crystal  symmetry  case  functional  strain normal to the (110) plane [%]
tetragonal ScCsBr$_2$Cl  No. 123  +1.5% (110) biaxial strain  PBEsol  -1.256